DFT results

fluorinated wurtzite ZnO(10-10) with 11.9 F per nm², surface Zn atom (bonded to 2 F and O, and to I of the adsorbate; 1.3 Å below the adsorbate-free surface's top heavy atom) beside reacted SiH2I2 (split into FH2ISi (with F from the slab, with no bond to the surface) and I (on Zn)), coverage 0.75 per nm² by PBEsol ΔSCF on r2SCAN+rVV10 geometries (remark: its lab check passed, but had no case like this; the surface is metastable, as it has a lower form; other products may be lower) → core-level Zn 2p3/2 binding-energy shift (relative to the substrate's own line) 0.69 eV